Simulation summary

Compound  Symmetry  Case  Theory  Result
tetragonal HgCa$_2$N$_2$  #139  neutral N vacancy  r2SCAN+rVV10  vacancy-induced change in total magnetic moment 0.00 Bohr magnetons
monoclinic Hf$_3$GaYGdN$_3$(10$\bar{1}$) surface  #12  -  r²SCAN  E$_{surf}$ 1.8 J/m2